Simulation summary

At the DFT (r2SCAN) level, the (001) facet of AsPRh in P21/c, no. 14 (film thickness 5.5 Å) shows a computed bandgap of 0.0 eV. According to HSEsol, N2ScY in I41/amd, no. 141 has a computed bandgap of 0.9 eV. According to DFT (r2SCAN), BaGe2PdSi in I4mm, no. 107 has a computed bandgap of 0.0 eV. At the vdW-DF3-opt1 level, a (100) slab of Pb2S3Sn (t_film ≈ 8 Å, surface ∥ parent {110}_cubic, outermost Pb → Zn) shows a computed bandgap of 0.6 eV. According to hybrid DFT (HSE06), CSe5Y6 in C2/m, no. 12 has a computed bandgap of 0.0 eV. According to DFT-PBEsol, Co2Ga3Sc in Cmcm, no. 63 has a computed bandgap of 0.0 eV. At the RS-DDH level, AuCuO4Rb10Te2 in I4/mmm, no. 139 shows a computed bandgap of 3.2 eV. According to HISS+SOC, the (11-20) facet of As2B4PSb in R3m, no. 160 (film thickness 6.8 Å) has a computed bandgap of 1.4 eV.